Simulation summary

formula; space group; system; theory; result
Ti2NiAs; P21/m; (100) surface, 9.3 Å film; DFT (LDA); calculated bandgap energy 0.00 eV
(11-20)-oriented rhombohedral C2N2NbZr3 surface; R-3m, No. 166; 4.8 Å thick layer; hybrid DFT (HSE06); mean density of states in a window of roughly ±0.2 eV centred on EF 0.261 states/eV per atom
Sr6PdZn; P-31c; -; hybrid DFT (HSE06); mean density of states in a window of roughly ±0.4 eV centred on EF 0.770 states/eV per atom
cubic NZr4; Pm-3m, No. 221; carbon incorporated on the nitrogen sublattice (C(N)), 1 in every 8 substituted; DFT-PBEsol; mean density of states in a window of roughly ±0.4 eV centred on EF 0.857 states/eV per atom